BiNi$_4$In$_4$Sb$_3$ (P$\bar{4}$3m)
functional: r2SCAN-L
calculated band gap: 0.00 eV